crystal	case	method	remark	result
O3 on alpha-Al2O3(1-102) bearing 4.1 singly coordinated OH and 4.1 bridging OH per nm²	undissociated, 0.82 molecules/nm²	ωB97M-V//r²SCAN+rVV10	not checked against measurements	adsorption energy (negative if bound) -0.66 eV
AlH(N(CH3)2)2 adsorbed on Al-terminated D023-ZrAl3(110)	-	optB88-vdW//rev-vdW-DF2	the same calculation in rev-vdW-DF2 missed its lab check	adsorption energy (negative if bound) -3.02 eV; formation energy (against Al(s), CH4(g), NH3(g) and H2(g)) 0.35 eV
Ta(NtBu)(NEt2)3 adsorbed on a free monolayer of WSe2	undissociated, 0.66 molecules/nm²	r²SCAN+rVV10	not checked against measurements	adsorption energy (negative if bound) -1.01 eV
O3* on Ir(211) at an acac precoverage of 1.6 nm⁻²	1.82 nm² cell, acac: acetylacetonate	rev-vdW-DF2	this method missed its lab check on clean surfaces; includes a transfer of charge that depends on the cell, and is probably overstated; an adsorbed state may be short-lived; only a state on top of the layer, and a chemisorbed one may have been missed; it may split as it lands; the layer has a lower arrangement that the search missed; the search may have missed a lower arrangement of the layer	adsorption energy (negative if bound) -0.79 eV
Cl adatom on Al(CH3)-precovered, Al-terminated Al3Ti(110) (5.7 Al(CH3) per nm²)	surface cell area 1.4 nm²	r²SCAN+rVV10//rev-vdW-DF2	the same calculation in rev-vdW-DF2 missed its lab check on clean surfaces; an adsorbed state may be short-lived; the layer has a lower arrangement that the search missed; the search may have missed a lower arrangement of the layer	adsorption energy (negative if bound) -3.65 eV; change in adsorption energy from the clean surface (positive if weaker) 0.09 eV
RuOF4* on Al-precovered Ru(0001), 13.8 Al nm⁻²	surface cell area 1.02 nm²	rev-vdW-DF2	this method missed its lab check on clean surfaces; an adsorbed state may be short-lived; it may split as it lands	adsorption energy (negative if bound) -7.81 eV; change in adsorption energy from the clean surface (positive if weaker) -3.20 eV
SiHCl3 adsorbed on the CH3-precovered Si-terminated TaSi2(10-12) surface (7.9 CH3/nm²)	surface cell area 1.53 nm²	r²SCAN+rVV10//rev-vdW-DF2	the same calculation in rev-vdW-DF2 missed its lab check on clean surfaces; the surface itself rearranges; the layer has a lower arrangement that the search missed	adsorption energy (negative if bound) -0.40 eV
WF6 adsorbed on AlN(10-10) carrying a single OH on every top-layer Al and a single H on every top-layer N	undissociated, 1.08 molecules/nm²	rev-vdW-DF2//r²SCAN+rVV10	not checked against measurements; partly dissociated, with a bond stretched by over 18%; the surface is metastable, as it has a lower form; at best metastable, as a reacted form is lower in r2SCAN+rVV10; a bond of the surface opens	adsorption energy (negative if bound) -1.01 eV
PH3 adsorbed on hydroxylated monoclinic ZrO2(-111), with 2.3 terminal OH, 2.3 bridging OH and 2.3 H2O per nm²	coverage 0.75 per nm², intact	rev-vdW-DF2//r²SCAN+rVV10	not checked against measurements	adsorption energy (negative if bound) -0.56 eV
GeH4 on the clean rutile TiO2(110) surface	undissociated, 0.87 molecules/nm²	r²SCAN+rVV10	not checked against measurements; depends on the slab's thickness; at best metastable, as a reacted form is lower in r2SCAN+rVV10	adsorption energy (negative if bound) -0.48 eV
Al(N(CH3)2)2(iPr-amd) adsorbed on Al-terminated Ni2Al3(10-11)	iPr-amd: N,N'-diisopropylacetamidinate	rev-vdW-DF2	this method missed its lab check	adsorption energy (negative if bound) -2.52 eV; formation energy (against Al(s), CH4(g), NH3(g) and H2(g)) 6.26 eV
PH3 adsorbed on GaN(0001) with 3/4 of the surface Ga atoms capped by H	undissociated, 0.95 molecules/nm²	r²SCAN+rVV10	not checked against measurements; the slab has an unscreened polarization field	adsorption energy (negative if bound) -1.34 eV